According to PET-OMat-S (machine-learned potential), SrB₆ (Pm-3m) (-1.5% strain applied along the [110] axis) has a lowest zone-center optical phonon frequency (negative if imaginary) of 155.0 1/cm.

At the PET-OMat-S (machine-learned potential) level, MnWCr₄ (Pmma) shows a lowest zone-center optical phonon frequency (negative if imaginary) of 108.9 1/cm.

According to DFT-PBEsol, GaAl3As4 (R3m) (-3% biaxial strain in the (0001) plane, other dimensions held) has a lowest zone-center optical phonon frequency (negative if imaginary) of 51.27 1/cm.

At the PET-OMat-S (machine-learned potential) level, B2Al2AsSb3 (Fmm2) shows a lowest zone-center optical phonon frequency (negative if imaginary) of 87.22 1/cm.

According to DFT-PBEsol, CaMnCl₆ (R-3) has a lowest zone-center optical phonon frequency (negative if imaginary) of 90.32 1/cm.

According to PET-OMAD-S (machine-learned potential), Y₄Ir₇Ge₆ (Im-3m) has a lowest zone-center optical phonon frequency (negative if imaginary) of 64.93 1/cm.

At the PET-OMat-S (machine-learned potential) level, CdMn₂GeO₆ (R3) shows a lowest zone-center optical phonon frequency (negative if imaginary) of 113.2 1/cm.

At the PET-OMat-S (machine-learned potential) level, TiNb₃Co₂Si₄ (C2) shows a lowest zone-center optical phonon frequency (negative if imaginary) of -52.05 1/cm.

At the r2SCAN+D3(BJ) level, C₃₂H₁₆O₆ (P2₁/c) (at 3 gigapascals) shows a lowest zone-center optical phonon frequency (negative if imaginary) of 24.77 1/cm.

According to rigid-ion Morse (force field), BaAl₂Ti₂O₈ (P-3) has a lowest zone-center optical phonon frequency (negative if imaginary) of 95.73 1/cm.

At the SevenNet-l3i5+D3(BJ) (machine-learned potential) level, p-chloranil (C₆Cl₄O₂) shows a lowest zone-center optical phonon frequency (negative if imaginary) of 21.78 1/cm.

According to DFT-PBEsol, delta-TiH₂ has a lowest zone-center optical phonon frequency (negative if imaginary) of 1162 1/cm.

At the Stillinger-Weber (force field) level, Cd₂Hg₆S₅Te₃ (P3m1) shows a lowest zone-center optical phonon frequency (negative if imaginary) of 18.04 1/cm.

At the PET-OMAD-S (machine-learned potential) level, Au₆ZnGa (P-6m2) shows a lowest zone-center optical phonon frequency (negative if imaginary) of 23.00 1/cm.

At the DFT-PBEsol level, Mg₂TiAl (P4/mmm) shows a lowest zone-center optical phonon frequency (negative if imaginary) of 222.6 1/cm.

At the DFT-PBEsol level, ZrTiPd2 (P4/mmm) shows a lowest zone-center optical phonon frequency (negative if imaginary) of 107.0 1/cm.